Computed values

1. Y6PN2S2 [C2/m]: DFT (r2SCAN) spectral extent of optical hyperbolicity 0.00 eV, mean interband ε″ (800–2500 nm) 17
2. barium silver silicide BaAg3Si [I4mm]: DFT (r2SCAN) spectral extent of optical hyperbolicity 0.00 eV, mean interband ε″ (800–2500 nm) 24
3. Mg-Zn compound Mg5Zn [P4/mmm]: DFT (r2SCAN) spectral extent of optical hyperbolicity 0.00 eV, mean interband ε″ (800–2500 nm) 58
4. hafnium zinc carbide Hf4ZnC3 [P6_3/mmc]: DFT (r2SCAN) spectral extent of optical hyperbolicity 0.05 eV, mean interband ε″ (800–2500 nm) 33
5. Ca-Au-Ga compound CaAuGa [P-6m2]: DFT (r2SCAN) spectral extent of optical hyperbolicity 0.07 eV, mean interband ε″ (800–2500 nm) 16
6. Y-Ni-Ga compound YNi3Ga2 [P6/mmm]: DFT (r2SCAN) spectral extent of optical hyperbolicity 0.00 eV, mean interband ε″ (800–2500 nm) 31
7. LiSr3Cd [Cmcm]: DFT (r2SCAN) spectral extent of optical hyperbolicity 0.00 eV, mean interband ε″ (800–2500 nm) 20
8. La-Rh-Zn-Ga compound La2RhZn4Ga3 [P-4m2]: DFT (r2SCAN) spectral extent of optical hyperbolicity 0.00 eV, mean interband ε″ (800–2500 nm) 41
9. Y-Zr compound YZr8 [I4/mmm]: DFT (r2SCAN) spectral extent of optical hyperbolicity 0.00 eV, mean interband ε″ (800–2500 nm) 35
10. Ca2Pt4Ge3Bi [P-4m2]: DFT (r2SCAN) spectral extent of optical hyperbolicity 0.00 eV, mean interband ε″ (800–2500 nm) 32
11. Nb-Au-Zn compound NbAu4Zn3 [P4/mmm]: DFT (r2SCAN) spectral extent of optical hyperbolicity 0.00 eV, mean interband ε″ (800–2500 nm) 41
12. Pd4In3Ga [P4/mmm]: DFT (r2SCAN) spectral extent of optical hyperbolicity 0.00 eV, mean interband ε″ (800–2500 nm) 9.0
13. Co-Pd-Pt compound Co4PdPt4 [I4/mmm]: DFT (r2SCAN) spectral extent of optical hyperbolicity 0.00 eV, mean interband ε″ (800–2500 nm) 70
14. barium platinum bismuth antimonide BaPt2BiSb [P2_1/m]: r2SCAN+rVV10 spectral extent of optical hyperbolicity 0.00 eV, mean interband ε″ (800–2500 nm) 30
15. Ba-Co-Ga compound BaCo2Ga9 [P6/mmm]: DFT (r2SCAN) spectral extent of optical hyperbolicity 0.00 eV, mean interband ε″ (800–2500 nm) 24
16. La-Au-Ga-Al compound LaAu2GaAl [I-4m2]: DFT (r2SCAN) spectral extent of optical hyperbolicity 0.00 eV, mean interband ε″ (800–2500 nm) 27
17. Sc-Pt-Cu-In compound Sc3PtCu2In3 [P-62m]: DFT (r2SCAN) spectral extent of optical hyperbolicity 0.00 eV, mean interband ε″ (800–2500 nm) 32
18. Ho2Ni2Al [Immm]: DFT (r2SCAN) spectral extent of optical hyperbolicity 0.00 eV, mean interband ε″ (800–2500 nm) 38
19. Sc-Ga compound Sc2Ga3 [Fdd2]: DFT (r2SCAN) spectral extent of optical hyperbolicity 0.00 eV, mean interband ε″ (800–2500 nm) 38
20. Nb2V3Si [P63/mmc]: DFT (r2SCAN) spectral extent of optical hyperbolicity 0.00 eV, mean interband ε″ (800–2500 nm) 51
21. La-Ir-Au compound La2IrAu [R-3m]: DFT (r2SCAN) spectral extent of optical hyperbolicity 0.00 eV, mean interband ε″ (800–2500 nm) 23
22. La-Zn-Ga-Al compound La2Zn4GaAl3 [P-4m2]: DFT (r2SCAN) spectral extent of optical hyperbolicity 0.00 eV, mean interband ε″ (800–2500 nm) 28
23. Y3Mg3PdCuAg [P-6]: DFT (r2SCAN) spectral extent of optical hyperbolicity 0.00 eV, mean interband ε″ (800–2500 nm) 40
24. Ni-Zn-Al compound Ni6Zn5Al [P2/m]: DFT (r2SCAN) spectral extent of optical hyperbolicity 0.00 eV, mean interband ε″ (800–2500 nm) 20